| Formula | Case | Theory | Remark | Apparent barrier along the proposed path, referenced to the gas-phase reactant [eV] |
|---|---|---|---|---|
| reaction O<sub>2</sub>* → 2 O* on Ru(0001) precovered with 1.3 hfac per nm² | 1.59 nm² cell, hfac: hexafluoroacetylacetonate | RPBE//rev-vdW-DF2 | any barrier to entering the layer is left out; no saddle was found on the path; the top lies below the separated reactants or products | -1.35 |
| the reaction Ir(C2H4)2(Cp)* → Ir(cyclo[CCHCHCHCH])(C2H4)2* + H* on Ir(111) precovered with 5.0 O per nm² | 1.61 nm² cell | RPBE//rev-vdW-DF2 | the barrier may be too low, as DFT didn't follow the whole path; any barrier to entering the layer is left out; no saddle, as the path falls straight to the products | 0.94 |